formula & space group & system & functional & density of states within about 0.2 eV of the Fermi level [states/eV per atom] \\
\hline
CoNi$_2$Se$_4$ & C2/m, no. 12 & (001) surface plane, 5.3 Å thick film & PBEsol & 0.774 \\
CrRu$_3$ & Imm2, no. 44 & (100) surface plane, 5.3 Å thick film & HISS & 0.797 \\
HfZrMo & - & (100)-oriented film, thickness of about 8 Å, with substitution of the outermost Zr by Nb & PBEsol & 1.239 \\
TaCo$_5$Al$_4$ & P4/mmm, no. 123 & (110) surface plane, 7.9 Å thick film & mBEEF & 0.746 \\
V4Rh5 & - & (100) film, about 8 Å thick ({110} on the underlying cubic axes), with Ru for the outermost Rh & HSE12 & 0.462 \\
Nb$_5$In$_2$ & C2/m, no. 12 & - & GAM & 0.950 \\
Sc$_5$RhAu$_4$ & P4/mmm, no. 123 & - & HSE06 & 0.498 \\
Pd$_7$AlGe$_2$ & I4/mmm, no. 139 & (100) surface plane, 4.0 Å thick film & HSE06 & 0.323 \\